First-principles data

According to r2SCAN+D3(BJ), W3ZrS7Te (space group P3m1) (+0.8% biaxial strain in the (0001) plane) has a calculated band gap of 0.0 eV.
According to HSE12s, Fe6TiGe4Si2 (space group No. 191) has a spin polarization near EF of 6.43 %.
According to DFT (PBEsol), Ni2PtCo (space group No. 119) has a calculated band gap of 0.0 eV.
According to r2SCAN meta-GGA, Y3Lu3Al2N (space group Fmm2) (remark: without LO-TO splitting) has a highest Γ-point phonon frequency of 412 cm⁻¹.